With PBEsol, we obtain for ordered AlP0.75As0.25 [Amm2, No. 38] (-3% biaxial strain in the (010) plane) an energy relative to the unstrained structure of 20.14 meV per atom and a mean in-plane normal stress in the tension-positive convention of -5.103 GPa.